conversion of surface-bound cyclo[CH(SiI)CHCHCHCH] to surface-bound cyclo[CH(Si)CHCHCHCH] and one iodine adatom on the scandium/silicon-terminated (010) face of ScSi (cell edges c < a < b) by harmonic transition-state theory on rev-vdW-DF2 (remark: this method missed its lab check on barriers; the path may rise further; a lower path, on which other bonds change too, may exist; the barrier may be far too high, as the path may not begin at the reactant's lowest pose; only an estimate, as no saddle converged) => log10 of the forward rate coefficient in s⁻¹ at 200 °C 4.3, log10 of the forward rate coefficient in s⁻¹ at 300 °C 5.6, log10 of the forward rate coefficient in s⁻¹ at 400 °C 6.5
reaction SiH4* + Cl* → SiH3* + HCl* on Si-terminated C54-TiSi2(111) precovered with 10.3 Cl per nm², 1.36 nm² surface supercell by harmonic transition-state theory on rev-vdW-DF2 (remark: this method missed its lab check on clean surfaces' barriers; the surface itself rearranges; the layer rearranges into a lower form than its reference; the layer has a lower arrangement that the search missed; the layer rearranges into a higher form than its reference, and a lower one may exist; may include a further rebuilding of the surface; a lower path may have been missed; only an estimate, as no saddle converged) => common logarithm of the rate constant of the forward reaction in s⁻¹ per site, at 200 °C and unit coverages -13.3, common logarithm of the rate constant of the forward reaction in s⁻¹ per site, at 300 °C and unit coverages -9.2, common logarithm of the rate constant of the forward reaction in s⁻¹ per site, at 400 °C and unit coverages -6.3
reaction CO* → C* + O* on Si-terminated CoSi2(111) precovered with 16.1 Si per nm², 1.12 nm² surface supercell by harmonic transition-state theory on RPBE//rev-vdW-DF2 (remark: the reactant is unbound in this method, so this means little) => log10 of the forward rate coefficient in s⁻¹ at 200 °C -8.0, log10 of the forward rate coefficient in s⁻¹ at 300 °C -4.6, log10 of the forward rate coefficient in s⁻¹ at 400 °C -2.2
SiBrCl2_ads → SiCl2_ads + Br_ads on silicon-terminated tetragonal WSi2(112) by harmonic transition-state theory on optB88-vdW//rev-vdW-DF2 (remark: the same calculation in rev-vdW-DF2 missed its lab check on barriers; the saddle is mainly another motion than the bond's breaking) => log10 of the forward rate coefficient in s⁻¹ at 200 °C 9.1, log10 of the forward rate coefficient in s⁻¹ at 300 °C 9.6, log10 of the forward rate coefficient in s⁻¹ at 400 °C 10.0, 300 °C reverse rate constant per site at unit coverages, log10(k/s⁻¹) 6.3
reaction CH3NC(CH3)NCH* + O* → CH3NC(CH3)NC* + OH* on the Ir(111) surface by harmonic transition-state theory on RPBE//rev-vdW-DF2 => common logarithm of the rate constant of the forward reaction in s⁻¹ per site, at 200 °C and unit coverages 0.0, common logarithm of the rate constant of the forward reaction in s⁻¹ per site, at 300 °C and unit coverages 2.4, common logarithm of the rate constant of the forward reaction in s⁻¹ per site, at 400 °C and unit coverages 4.0, 300 °C reverse rate constant per site at unit coverages, log10(k/s⁻¹) 1.2
*Al(CH3)2ClF → *Al(CH3)ClF + *CH3 on the Al-terminated (100) facet of RuAl by harmonic transition-state theory on RPBE//rev-vdW-DF2 => log10 of the forward rate coefficient in s⁻¹ at 200 °C 3.8, log10 of the forward rate coefficient in s⁻¹ at 300 °C 5.2, log10 of the forward rate coefficient in s⁻¹ at 400 °C 6.1, 300 °C reverse rate constant per site at unit coverages, log10(k/s⁻¹) 5.9
the reaction Sc(N(CH3)2)* + H* → Sc* + HN(CH3)2* on Al/Sc-terminated Al3Sc(111) by harmonic transition-state theory on optB88-vdW//rev-vdW-DF2 (remark: the same calculation in rev-vdW-DF2 missed its lab check on barriers; the saddle is only one stage's, and another may be higher; DFT didn't follow the whole path) => common logarithm of the rate constant of the forward reaction in s⁻¹ per site, at 200 °C and unit coverages 0.3, common logarithm of the rate constant of the forward reaction in s⁻¹ per site, at 300 °C and unit coverages 2.7, common logarithm of the rate constant of the forward reaction in s⁻¹ per site, at 400 °C and unit coverages 4.5, 300 °C reverse rate constant per site at unit coverages, log10(k/s⁻¹) 12.7
the reaction SiH3N(C(CH3)(NCH(CH3)2))(CH(CH3)2)* → SiH2N(C(CH3)(NCH(CH3)2))(CH(CH3)2)* + H* on Ni/Si-terminated NiSi(111) by harmonic transition-state theory on rev-vdW-DF2 (remark: this method missed its lab check on barriers) => log10 of the forward rate coefficient in s⁻¹ at 200 °C 10.8, log10 of the forward rate coefficient in s⁻¹ at 300 °C 11.1, log10 of the forward rate coefficient in s⁻¹ at 400 °C 11.3, 300 °C reverse rate constant per site at unit coverages, log10(k/s⁻¹) -1.7, reactive sticking coefficient at 300 °C (log10) 0.0